## K2IrBr6 (C2/m), (001) surface, 11.9 Å film
HSE06 results
largest on-site spin moment: 0.677 Bohr magnetons

## MnCo5Al4 (P4/mmm), neutral Al vacancy (site 2 of 2), 40-atom cell
r2SCAN results
remark: doubtful
net spin magnetisation per cell: 18.14 Bohr magnetons

## Ca2IrZn6 (P-3m1)
r2SCAN+SOC results
DOS near EF (about ±0.4 eV): 0.355 states/eV per atom

## Zr₄RhGe (I422)
HISS+SOC results
calculated VBM–CBM gap: 0.0 eV

## TaIrCoAl (R3m), Ge substituting for Al, 1 in 8
MACE-MPA-0 (machine-learned potential) results
substitution energy: 1.5 eV

## Nb₃WMo₂Co₇ (R3m), titanium substitutional on molybdenum (TiMo) (8-fold site), 1 out of 8
MACE-MPA-0 (machine-learned potential) results
substitution energy: -0.2 eV

## Pt₅Al (P-62m), (10-10)-oriented surface, 8.3 Å thick layer
r2SCAN results
nearest-neighbor distance averaged over all atoms: 2.578 angstrom
film thickness measured between the outermost atomic centers: 6.868 angstrom
shortest interatomic contact: 2.486 angstrom

## Pt2GeBi (Pbcm), (100) surface, 7.8 Å film
r2SCAN results
E_surf: 0.4 J/m²

## B20 PtAl (P213)
TASK results
DOS near EF (about ±0.4 eV): 0.206 states/eV per atom

## NiAl (P3m1), iron substitutional on nickel (FeNi) (site 2 of 3), 8.33% Fe-doped
rSCAN results
DOS near EF (about ±0.4 eV): 0.552 states/eV per atom
near-EF spin polarization: -24.31 %
net spin magnetisation per cell: 4.385 Bohr magnetons
largest on-site spin moment: 3.065 Bohr magnetons

## BiIn₃Se₆ (P2₁/m), lead substitutional on indium (PbIn) (site 2 of 3), 1 out of 12
BEEF-vdW results
remark: doubtful
net spin magnetisation per cell: 0.334 Bohr magnetons
largest on-site spin moment: 0.043 Bohr magnetons

## Sr₂CaIr (Pnma)
PET-OMat-S (machine-learned potential) results
E_f: -0.2 eV per atom

## Au2InAl3 (P-4m2), Ge substituting for In, 1 in 4
r2SCAN+D3(BJ) results
remark: doubtful: it includes the strain energy of another functional's geometry
substitution energy: 0.5 eV

## Mg2ZrO4 (I41/amd), Ga substituting for Mg, 1 in 8
PET-OMat-S (machine-learned potential) results
substitution energy: 2.8 eV

## LiBaGaP₂ (C2/m)
PET-OMat-S (machine-learned potential) results
remark: without LO-TO splitting
highest phonon wavenumber at q = 0 (without LO–TO splitting): 446 cm-1

## Ca₃PbH₂ (Cmcm), (110)-oriented surface, 20.8 Å thick layer
BEEF-vdW results
ionisation energy: 3.2 eV